Calculated properties

Q: What does PBE0-D3(BJ) give for the gas-phase reaction Al(CH3CH(CH2)CH3)2Br → AlH(CH3CH(CH2)CH3)Br + CH3C(CH2)CH3 (remark: the same calculation in ωB97M-V missed its lab check)?
A: The reaction enthalpy at 298 K is 119.9 kJ/mol and the reaction entropy at 298 K and 1 bar is 179 J/(mol K).